DFT results

Crystal & System & Method & Remark & O 1s binding energy (referenced to the vacuum level of the adsorbate-free surface, calibrated to one measured line) [eV] & ΔBE(O 1s) vs. the substrate peak [eV] \\
\hline
α-cristobalite SiO2(101) with 4.9 single silanols per nm² & O atom (in C13H17HfO4; bonded to C and O; one of 2 alike) of the adsorbed product of the step O-Hf(MeCp)2(OMe)* + O3 → O-Hf(MeCp)(OMe)(MeCpO3)* (earlier: Hf(MeCp)2Me(OMe) binds at O-H and loses Me as CH4), coverage 0.61 per nm² & PBEsol ΔSCF on r²SCAN+rVV10 geometries & its lab check passed, but had no case like this; the product may have lower forms; less sure, as electrons probably drifted into a level that the hole pulls down & 539.01 & 1.07 \\